DFT results

rev-vdW-DF2 run on reaction Cu(P(CH3)3)(Cp)* + O* → Cu(P(CH3)3)* + cyclo[CH(O)CHCHCHCH]* on Cu(111) (remark: this method missed its lab check; only an estimate, as no saddle converged) finished: Ea relative to separately adsorbed reactants = 0.41 eV
LAK with a full core hole on r²SCAN geometries run on amorphous In-Ga oxide (In:Ga = 1:5), O atom (neighbours Ga at 1.81 Å (which has 4 O), In at 2.15 Å (6 O), In at 2.15 Å (6 O)), defect-free, quenched sample 5, 1 eV broadening, energy scale calibrated to ZnO's measured peak (remark: such values missed their lab check; a learned potential made the glass) finished: leading-edge position of the O K-edge XAS at σ_abs = 0.25 Mb = 532.23 eV, center of mass of the O K-edge XAS spectrum between 528 and 548 eV = 538.32 eV, energy position of peak 1 of 2 in the O K-edge X-ray absorption near-edge structure = 533.6 eV, O K-edge absorption peak energy (2nd of 2 peaks) = 539.7 eV
harmonic transition-state theory on optB88-vdW//rev-vdW-DF2 run on dissociation of adsorbed Mo((CH3)3CN)2(N(CH3)2)2 into Mo((CH3)3CN)2(N(CH3)2) and N(CH3)2, both adsorbed, on molybdenum (321) precovered by 16.2 B atoms per square nanometre, slab cell with a surface area of 1.67 nm² (remark: the same calculation in rev-vdW-DF2 missed its lab check on clean surfaces' barriers; may be too fast, as any rise to the separated fragments isn't counted) finished: log10 of the reactive sticking coefficient at 300 °C = 0.0
harmonic transition-state theory on optB88-vdW//rev-vdW-DF2 run on reaction Co(iPr-amd)2* → Co(iPr-amd)* + iPr-amd* on Si-terminated CoSi2(111) precovered with 4.0 I per nm², 1.49 nm² cell, iPr-amd: N,N'-diisopropylacetamidinate (remark: the same calculation in rev-vdW-DF2 missed its lab check on clean surfaces' barriers; a lower path may have been missed; any barrier to entering the layer is left out; may be too fast, as any rise to the separated fragments isn't counted) finished: log10(reaction probability per collision from the gas) at 300 °C, site blocking by the layer ignored = -6.5
RPBE run on Co (space group P63/mmc), interstitial phosphorus (P_i) diffusion, ferromagnetic state, highest-energy saddle for three-dimensional migration, P–Co coordination number 9 finished: QTAIM atomic charge q(P) = -0.14 e, Bader atomic volume of phosphorus = 10.9 Å3, magnetic moment on the P atom = 0.04 μB, change in total magnetic moment relative to the perfect crystal = -3.1 μB
RPBE on r²SCAN geometries run on ScAl (space group Pm-3m), tantalum incorporated on the aluminum sublattice (remark: not checked against measurements) finished: dissolution energy of Ta with elemental bulk Ta and Al as reference states = 0.54 eV
RPBE//rev-vdW-DF2 run on surface reaction C5H5* → cyclo[CCHCHCHCH]* + H* over Pt(111) (remark: not checked against measurements) finished: reaction energy at infinite separation of the adsorbed species = 0.88 eV
optB88-vdW//rev-vdW-DF2 run on Ta* on Si-terminated TaSi2(10-12) pre-covered with 15.7 Si nm⁻², slab cell with a surface area of 1.53 nm² (remark: the same calculation in rev-vdW-DF2 missed its lab check on clean surfaces; the surface itself rearranges; the layer rearranges into a lower form than its reference; an adsorbed state may be short-lived; the layer is metastable) finished: formation energy relative to Ta(s) = -0.08 eV, coverage-induced change in adsorption energy from the clean surface (positive if weaker) = -1.03 eV
rev-vdW-DF2 run on vdW stack of 4 WSe2 monolayers in AbA/BcB/AbA/BaB registry, site letters run upward through the stack, cations lowercase and anions uppercase (remark: not checked against measurements; sensitive to the choice of valence shells) finished: interlayer adhesion energy per interface = 22.66 meV/Å^2
RPBE-D3//r²SCAN+rVV10 run on Zr(NEtMe)4 adsorbed on bare GaAs(110), molecularly adsorbed at 0.55 per nm² (remark: the same calculation in r2SCAN+rVV10 missed its lab check) finished: adsorption energy, negative when adsorption is favourable = -1.47 eV
PBEsol on HSE06 geometries run on periclase (MgO), pair made of aluminum incorporated on the magnesium sublattice and a magnesium monovacancy, charge +1, spin 1, about C2v symmetry, nucleus: O with 6 Mg at 2.08 to 2.14 Å, 2.95 Å from the atom with the most spin, mean of 4 alike finished: Fermi contact hyperfine coupling a_iso of ¹⁷O = -0.52 MHz, electron–nuclear dipolar coupling constant T for ¹⁷O (A∥ = A_iso + 2T) = -2.88 MHz, ¹⁷O nuclear quadrupole coupling e²Qq/h = -0.66 MHz, spin density integrated over the atom's Voronoi cell = 0.036 electrons
TASK run on interstitial N near the interface of SiO2 on Si3N4, 1.7 Å into the amorphous SiO2 from interface 1, bonded to 3 Si at charge +1, bonded to 2 Si at charge -3 (remark: one site in one model; includes a wider rearrangement of the stack; the defect moves or rebonds away from this site; not converged with the cell's size; its depth differs with its charge; the same calculation in HSE06 missed its lab check) finished: ε(0/-1) − E_VBM, a-Si3N4 = 0.62 eV, ε(-1/-3) − E_VBM, a-Si3N4 = 1.04 eV
hybrid DFT (HSE06) run on orthorhombic Sb2Se3, interstitial copper atom, each chemical potential set to the energy per atom of the pure element (remark: a lower state may be missing; not checked against measurements) finished: formation energy with the Fermi level at midgap = 0.02 eV, stable charge state q at midgap EF = 1 e, E_f(q = +3, EF = E_VBM) = -0.96 eV, E_f(q = +1, EF = E_VBM) = -0.70 eV, E_f(q = -1, EF = E_VBM) = 1.71 eV
PBEsol on HSE06 geometries run on C (space group Fd-3m), substitutional zirconium impurity, charge state -1, S = 1/2, approximately D2d symmetry finished: total spin population on the C atoms = 0.62 electrons, total spin population on the Zr atoms = 0.38 electrons
DFT (r2SCAN) run on amorphous InGaZnO_x (In/Ga/Zn molar ratio 1/1/2), O atom (bonded to 2 In and 2 Zn; 2.78 Å from the defect) at an O vacancy holding one H (charge -1; as H on metal; the missing O was bonded to 1 In and 3 Zn; nearest metals Zn at 1.7 Å, In at 1.8 Å, Zn at 2.2 Å, Zn at 2.5 Å and Zn at 3.5 Å) (remark: not checked against measurements; a learned potential made the glass; it may ionize in a larger cell; metals trap two of the electrons, and in HSE06 such forms are almost never as stable as charge +1; without the cell's charged background, about 0.2 eV higher per unit of positive charge; with the core hole its sign may differ) finished: initial-state O 1s core-level shift (CLS) from the mean O binding energy in the defect-free film = 0.43 eV, initial-state oxygen 1s core-electron binding energy minus that of the same atom without the defect = -0.07 eV
r²SCAN molecular dynamics run on reconstructed clean β-Si3N4(0001), one impact of a neutral 25 eV Ne atom, at normal incidence, aim 0.1 Å from the highest Si, passing 0.10 Å from Si 0.6 Å beneath the top and 1.66 Å from N at the top, slab at T = 0 K (remark: not checked against measurements; one trajectory, not a mean) finished: outgoing kinetic energy of the scattered neon projectile = 4.89 eV, fraction of incident energy retained by the reflected Ne = 19.5 %, outgoing angle of the reflected neon atom with respect to the surface normal = 23 deg, total scattering angle of reflected Ne with respect to the incident beam direction = 157 deg
PBEsol ΔSCF on r²SCAN+rVV10 geometries run on Ge(111) with a full monolayer of H, one bound to each top Ge atom, Mo atom (in ClMoO2; bonded to 2 O and Cl, and to Ge of the surface) of the adsorbed product of the step Ge-H* + MoO2Cl2 → Ge-MoO2Cl* + HCl, 0.80 nm⁻² coverage (remark: not checked against measurements; the product may have lower forms; less sure, as electrons probably drifted into a level that the hole pulls down; less sure for a transition metal in a compound) finished: Mo 3d5/2 binding energy minus that of Mo coordinated by 2 O and 2 Cl in gas-phase MoO2Cl2 = -4.11 eV
RPBE//r²SCAN+rVV10 run on RuAl(110) bearing 4.0 F per nm² on the terrace, etch step *RuF4 + *F → RuF5(g) (the Ru is an adatom, and takes F from the terrace), 1.00 nm² slab cell (remark: not checked against measurements; its electronic state is in doubt; r2SCAN+rVV10's magnetism here may be an artefact; the open-shell product is less sure) finished: ΔE to the separated products = 5.03 eV, ΔE_des of the volatile product from its most stable adsorbed configuration located = 3.71 eV
PBEsol + non-self-consistent spin-orbit coupling on rescaled r²SCAN geometries run on OsAl (space group Pm-3m), unsupported (111) film with a thickness of 0.43 nm, made, 5-atomic-layer slab, Al termination on both surfaces, 300 K, current ∥ [10-1] (remark: not checked against measurements; functionals differ widely on its moments) finished: ballistic conductance per unit width = 4.99 G₀/nm, ballistic electrical conductance divided by cross-section area = 0.894 ×10¹⁵ S/m², ballistic G/A as a fraction of the bulk value = 0.715, electrical conductivity normalized to the bulk value for the same constant relaxation time = 0.425
r²SCAN+rVV10 run on α-In2Se3-type monolayer In2S2Se (S-In-Se-In-S, bottom to top), coherent polarization switching at fixed lattice, from fourfold-coordinated metal at the bottom and sixfold at the top, s = path length over all atoms (remark: not checked against measurements) finished: electrostatic potential offset of the upper vacuum from the lower vacuum at path coordinate s = 2.21 Å = -0.28 V, electrostatic potential offset of the upper vacuum from the lower vacuum at path coordinate s = 2.48 Å = 0.00 V
rev-vdW-DF2 run on reaction SiBr* → Br* + Si* on Si-terminated ZrSi2(021) (axes c < a < b) (remark: not checked against measurements) finished: reaction energy at infinite separation of the adsorbed species = -0.46 eV
rev-vdW-DF2 run on surface reaction N2O_ads → N2_ads + O_ads on Rh(111) with 3.0 × 10¹⁴ cm⁻² of preadsorbed PF3, slab cell with a surface area of 1.01 nm² (remark: this method missed its lab check on clean surfaces' barriers) finished: energy barrier for the surface reaction from the adsorbed initial state = 0.10 eV, reverse activation barrier from the separately adsorbed products = 2.67 eV, saddle-point energy with respect to the gaseous reactant = -0.43 eV, transition-state energy relative to that on the clean surface, both referenced to the gas phase = -0.03 eV
DFT (r2SCAN) run on NbAl3 (space group I4/mmm), D022, uniaxial [001] tension under a fixed hydrostatic pressure of 8 GPa, all other stress components relaxed, stress and strain taken as increments from the hydrostatic state finished: true tensile stress at 15% strain = 34.4 GPa, true tensile stress at 17.5% strain = 37.2 GPa
DFT (r2SCAN) run on ordered Hf0.5Zr0.5O2 (space group Pc), pair made of tantalum incorporated on the hafnium sublattice and a zirconium monovacancy, defect with net charge -1 in the polar orthorhombic polymorph, (001) planes occupied alternately by hafnium and zirconium (remark: such values missed their lab check, which had only other elements) finished: initial-state Zr 3d core-level binding energy shift relative to the pristine crystal for an atom 4.0 Å from the defect center = -0.13 eV, initial-state Zr 3d core-level binding energy shift relative to the pristine crystal for an atom 4.6 Å from the defect center = -0.45 eV, initial-state Hf 4f core-level binding energy shift relative to the pristine crystal for an atom 4.6 Å from the defect center = -0.34 eV, initial-state Zr 3d core-level binding energy shift relative to the pristine crystal for an atom 4.8 Å from the defect center = -0.05 eV, initial-state Hf 4f core-level binding energy shift relative to the pristine crystal for an atom 5.6 Å from the defect center = -0.36 eV